DFT results

With HSE06, we obtain for HfWS2Se2 (P-3m1) a calculated band gap of 0.00 eV.